Simulation summary

Cr2Fe3CoGa2C2 (space group Fmmm) by PBEsol+DMFT => calculated Eg 0.00 eV
NaRhS2 (space group P-3m1), +2% uniaxial strain along [11-20], other dimensions held by PBE0 => calculated Eg 2.75 eV
orthorhombic ScHf₂N₂ (space group #71), on the lattice of ScTi2N2 by hybrid DFT (HSE06) => calculated Eg 0.00 eV
cubic TaIrSi (space group #216) by hybrid DFT (HSE06) => calculated Eg 1.46 eV